* AlRh7 (space group Fm-3m): HSE06 (remark: doubtful: it includes the strain energy of another functional's geometry) formation energy -0.4 eV atom⁻¹
* C5H13Cl3N2Cd (space group P21), on the lattice of C5H13Cl3N2Zn: HLE17 effective mass of electrons 1.80 m_0
* Pt5PbP (space group P4/mmm), +2.4% biaxial strain in the (110) plane: HSEsol+SOC calculated E_gap 0.0 eV
* BaSr4Y4 (space group I4/mmm): WC density of electronic states g(E) within roughly 0.2 eV on either side of the Fermi level 1.798 states/eV per atom